| Formula | Symmetry | Case | Method | Voronoi atomic spin population ρ [electrons] |
|---|---|---|---|---|
| beta-Ga2O3 | C2/m, no. 12 | Hf incorporated on the Ga sublattice next to Fe incorporated on the Ga sublattice, charge +1, spin 5/2, on the Ga site with 6 O at a mean 2.00 Å and the Ga site with 6 O at a mean 2.00 Å, about C1 symmetry, nucleus: Hf with 6 O at 2.01 to 2.15 Å, part of the defect, 3.13 Å from the atom with the most spin | DD-PBE0 on HSE06 geometries | 0.001 |